{"formula": "α-cristobalite SiO2(101) with 4.9 single silanols per nm²", "case": "loss peak (mostly the O-H stretch of hydrogen-bonded OH bonded to Si; the lower in wavenumber of 2 such) in the infrared difference spectrum (after less before, reacting groups only, field normal to the surface, 20 cm-1 line width) of the step Hf-O-H* + SiH(NMe2)3 → Hf-O-SiH(NMe2)2* + HNMe2 (earlier: HfCl4 binds at O-H and loses Cl as HCl, then H2O replaces the grafted group's Cl with OH, releasing HCl (three times)), 1.6 nm² cell", "xc": "r2SCAN+rVV10", "remark": "such values missed their lab check in r2SCAN+rVV10; the product may have lower forms", "ω_harm [cm^-1]": 3331}